DFT results

With r2SCAN+U, we obtain for Ce4FeO10 (P2/c, #13) a Fe–O nearest-neighbor distance of 1.98 Å and a Ce–O nearest-neighbor distance of 2.34 Å.